Simulation summary

HSE06 predicts that orthorhombic Sn3NiLa2 (Pmm2) has a ΔHf of -0.73 eV/atom.
PBEsol gives Li4Ba2Ca2SbAs3 (Cm) (remark: doubtful: it relaxed to a cell whose proportions differ from the given one's by over 8%) a ΔHf of -1.02 eV/atom.
HSE06 gives monoclinic Al2GaN2Sb (Cm) (remark: doubtful: it includes the strain energy of another functional's geometry) a ΔHf of -0.49 eV/atom.
SevenNet-l3i5 (machine-learned potential) predicts that CaMg3Rh4N4 (I4/mmm) has a ΔHf of -0.37 eV/atom.
r2SCAN gives cubic AlFe2Mo (Fm-3m) (remark: not the ground state; doubtful) a ΔHf of 0.02 eV/atom.
PBEsol predicts that Ag2CdSnS2Se2 (C2) has a ΔHf of -0.32 eV/atom.
MS2 gives ScAl2N3 (Imm2) (remark: doubtful: it includes the strain energy of another functional's geometry) a ΔHf of -1.50 eV/atom.
r2SCAN gives rhombohedral Y2SbTe (R3m) a ΔHf of -1.47 eV/atom.
r2SCAN predicts that SrMgCuZn (R3m) has a ΔHf of -0.12 eV/atom.
r²SCAN+D3(BJ)-ATM gives tetragonal SnIn2MgN4 (I-42m) a ΔHf of -0.32 eV/atom.
PET-OMAD-S (machine-learned potential) gives hexagonal Ga2Rh3Y (P6/mmm) a ΔHf of -0.77 eV/atom.
SG4 predicts that Y3ZnAlIn (I4/mmm) has a ΔHf of -0.45 eV/atom.
LDA predicts that tetragonal Cu2Ni3Ti (P4/mmm) (remark: doubtful: it includes the strain energy of another functional's geometry) has a ΔHf of -0.18 eV/atom.
rSCAN gives monoclinic Y6Si3TeS2 (C2/m) (remark: doubtful: it includes the strain energy of another functional's geometry) a ΔHf of -1.48 eV/atom.
PBEsol gives rhombohedral Al3GaP2As2 (R3m) a ΔHf of -0.46 eV/atom.
r²SCAN+rVV10 predicts that monoclinic ScIn2Cu3O6 (C2/m) (remark: doubtful: it includes the strain energy of another functional's geometry) has a ΔHf of -1.76 eV/atom.